Simulation summary

HfCl4 adsorbed on a full inhibitor layer of CF3C2H4SH (bound by CF3C2H4SH → C3H4SF3* + ½ H2; 5.7 per nm²), less one molecule per cell, on clean Ru(0001) surface (supercell area of 1.57 nm²) was studied in r2SCAN+rVV10 (remark: the reference layer relaxed to a lower form), where its shortest distance from the molecule's Hf to an inhibitor's F equals 2.88 Å, its height of the precursor's Hf above the undisturbed layer's top heavy atom equals 2.0 Å and its net Bader charge of the adsorbed molecule equals 0.04 e.